Simulation summary

[RPBE//rev-vdW-DF2] adsorbed SiH₃Cl on the silicon-terminated (101̄2) surface of TaSi₂ already bearing 7.9 CH₃ per square nanometer, 1.53 nm² of surface per periodic cell (remark: the same calculation in rev-vdW-DF2 missed its lab check on clean surfaces; the surface itself rearranges; an adsorbed state may be short-lived; it may split as it lands; the layer has a lower arrangement that the search missed): chemisorption or physisorption energy (negative if bound) = 0.89 eV, ΔE_ads relative to the clean surface (positive = weaker adsorption) = 1.08 eV
[PBEsol ΔSCF on r2SCAN+rVV10 geometries] clean (001) face of HfO₂ in the monoclinic phase, C atom (bonded to 2 H, C and Al, and to Hf of the surface) of intact adsorbed AlEt3, coverage 0.95 × 10¹⁴ cm⁻² (remark: not checked against measurements; the surface is metastable, as it has a lower form; at best metastable, as a reacted form is lower): C 1s binding energy minus that of C with bonds to 2 H, C and Al in triethylaluminium vapour = -0.05 eV
[B3LYP-D4/C-PCM] intermediate in the aqueous cleavage of the Ge-H bond of GeH(GeH3)2-H (a cluster model of germanium) by NH2O⁻, 3 further explicit waters, etchant at 1 mol/L, associative path; at this point: adduct: Ge–H distance to the leaving group = 1.549 angstrom, d(Ge–O) of the new bond = 2.270 angstrom, angle between the newly bound group and the leaving group at the reaction center = 82 °
[r2SCAN+rVV10] WF₆ adsorption on AlN(0001) with F coverage of three quarters relative to the top Al atoms, molecular adsorption, coverage 1.00 nm⁻² (remark: the slab has an unscreened polarization field; a bond of the surface opens): net QTAIM charge of the adsorbate = -0.13 e, vacuum level shift ΔE_vac due to adsorption = 0.17 eV
[r2SCAN+rVV10//rev-vdW-DF2] elementary step CH₂C(O)CC(CH)O* → CH₂C(O)CCO* + CH* on Ir(211) at an O precoverage of 3.7 nm⁻², 1.09 nm² of surface per periodic cell (remark: not checked against measurements): reaction energy relative to isolated adsorbed species, without coadsorbate interactions = 0.14 eV
[DFT-r2SCAN] V_O near the a-La₂O₃/a-SiO₂ interface, 1.8 Å from interface 1 on the amorphous La₂O₃ side, bonded to 4 La atoms, E_F at the valence-band top of amorphous La₂O₃, relative to molecular O₂ (remark: one site in one model; a lower electronic state wasn't relaxed; not checked against measurements): defect formation energy in charge state 0 = 6.62 eV
[rev-vdW-DF2] uncovered InAs(110), band of the In-O stretch of O bonded to In and Mo (mixed with the skeletal bend at Mo bonded to As, Cl and two O; skeletal bend at In bonded to three As and O; one mode per cell) at the reacting site after the step MoO2Cl2 → MoO2Cl* + Cl*, cell covering 1.6 square nanometres (remark: the product may have lower forms): harmonic vibrational wavenumber ν̃ = 316 cm⁻¹
[DFT-r2SCAN] F at the Σ27 (115)[1-10] symmetric tilt grain boundary in fcc Cu, one solute atom per 1.00 nm² (remark: only its sign was checked against measurements): Rice-Wang strengthening energy per solute atom (positive = strengthening, negative = embrittling), solute in its most stable site on either fracture surface = -2.45 eV, segregation-induced change in ideal work of fracture per unit area, solute at its most stable site on either fracture surface = -0.39 J m⁻²